Computed values

Q: What does PET-OMat-S (machine-learned potential) give for In5Sb4Bi in Imm2 (+1.5% biaxial strain in the (001) plane)?
A: The volume is 37.7 Å³ per atom.

Q: What does PET-OMat-S (machine-learned potential) give for Hf3MoN2 in Amm2?
A: The formation energy is -1.05 eV per atom.

Q: What does PBE0 give for titanium orthosilicate in #216 (at 6 GPa)?
A: The calculated smallest direct gap is 7.113 eV.

Task: estimate the PBEsol result for Br1 Cl1 Cs2 I4 Sn1 in #107 (+3% biaxial strain in the (001) plane, other dimensions held).
Answer: electron effective mass 0.32 electron masses